Simulation summary

AgAsO3 (R-3); DFT-r2SCAN; theoretical density 6.43 g/cm³; energy relative to competing phases -19 meV atom⁻¹; cohesive energy 3.84 eV/atom
Al5CoFe4 (P4/mmm); DFT-r2SCAN; theoretical density 5.55 g/cm³; energy relative to competing phases 17 meV atom⁻¹; cohesive energy 4.42 eV/atom; D(E_F) 0.26 per eV per atom
rock-salt LaSe (Fm-3m); DFT-r2SCAN; theoretical density 6.35 g/cm³; energy relative to competing phases -113 meV atom⁻¹; D(E_F) 0.62 per eV per atom
Cd3Te2S (Imm2); r²SCAN+rVV10; theoretical density 5.56 g/cm³; energy relative to competing phases 20 meV atom⁻¹; cohesive energy 2.60 eV/atom